First-principles data

RPBE on r2SCAN geometries gives vacancy-mediated Cu diffusion in cubic Au [Fm-3m] (substitutional on the Au site, paired with V_Au) (remark: not checked against measurements) a migration barrier in all three dimensions of 0.50 eV, an E_saddle,max (solute hops) − E_min (solute–vacancy pair) of 0.50 eV and a vacancy–solute binding energy, positive for attraction of 0.01 eV.
r2SCAN gives Nb migration by the vacancy mechanism in IrAl [Pm-3m] (on Ir's site, paired with a vacancy of Ir) (remark: not checked against measurements; the ideal crystal is unstable in this method; an upper bound; activation energies built on it missed their lab check) a migration barrier in all three dimensions of 5.12 eV and an E_saddle,max (solute hops) − E_min (solute–vacancy pair) of 3.38 eV.